| compound | case | functional | remark | smallest of the three pseudocubic lattice parameters [Å] | intermediate pseudocubic lattice parameter [Å] | max(apc, bpc, cpc) [Å] |
|---|---|---|---|---|---|---|
| monoclinic P21/c HfO2 with 6.25% cation-site Sc doping and 1.56% of O sites vacant for charge compensation | in-plane lattice fixed to the polar phase's (111) plane at +2% biaxial strain, most stable orientation of this phase, one Hf30Sc2O63 special quasirandom structure | DFT (PBEsol) | not checked against measurements | 4.932 | 5.098 | 5.293 |
| orthorhombic antipolar ZrO2 (space group No. 61, Pbca) containing cerium on 6.25% of its cation sites | in-plane lattice fixed to the polar phase's (111) plane at -1% biaxial strain, most stable orientation of this phase, one Zr30Ce2O64 special quasirandom structure | DFT-LDA | not checked against measurements | 5.009 | 5.038 | 5.204 |
| tetragonal (P42/nmc) Hf0.5Zr0.5O2 with Y on 6.25% of the cation sites, Ga on 6.25% of the cation sites and compensating vacancies on 3.12% of the O sites | stress-free, one quasi-random Hf14Zr14Y2Ga2O62 cell | r2SCAN+rVV10 | not checked against measurements | 5.076 | 5.086 | 5.152 |
| monoclinic P21/c HfO2 with 6.25% cation-site Y doping and 1.56% of O sites vacant for charge compensation | unstressed, disorder represented by a single Hf30Y2O63 quasirandom cell | DFT (PBEsol) | - | 5.117 | 5.193 | 5.285 |
| polar orthorhombic (Pca21) Hf0.5Zr0.5O2 with Ca on 3.12% of the cation sites and compensating vacancies on 1.56% of the O sites | clamped to the polar phase's (111) plane at -2% biaxial strain, in its own lowest orientation, one quasi-random Zr16Hf15CaO63 cell | r2SCAN+rVV10 | not checked against measurements | 5.014 | 5.053 | 5.207 |
| orthorhombic antipolar Hf0.5Zr0.5O2 (space group No. 61, Pbca) containing cerium on 12.5% of its cation sites | unstressed, disorder represented by a single Hf14Zr14Ce4O64 quasirandom cell | DFT-LDA | - | 5.029 | 5.072 | 5.226 |
| Hf0.5Zr0.5O2 + 12.5 at.% Al + 12.5 at.% Ta (cation basis), orthorhombic Pbca, antipolar | unstressed, disorder represented by a single Hf12Zr12Al4Ta4O64 quasirandom cell | r2SCAN meta-GGA | not checked against measurements | 4.956 | 5.035 | 5.190 |
| Pca2₁ ZrO2 with 3.12% Ba on cation sites, compensated by vacancies on 1.56% of O sites | in-plane lattice fixed to the polar phase's (001) plane at +3% biaxial strain, most stable orientation of this phase, one Zr31BaO63 special quasirandom structure | r2SCAN+rVV10 | not checked against measurements | 4.980 | 5.214 | 5.450 |